Computed values

At the r²SCAN+rVV10 level, C12H10Dy2O16 (P-1) shows a bulk modulus of 49 GPa.
At the DFT (r2SCAN) level, Hf3Ti3CoTe2 (P-62m) shows an electrons per atom (filled shells, Te 5s) of 1.6, a band centre from the Fermi level (filled shells, Te 5s) of -13.36 eV, an electrons per atom (filled shells, Te 5p) of 4.3 and a band centre from the Fermi level (filled shells, Te 5p) of -5.27 eV.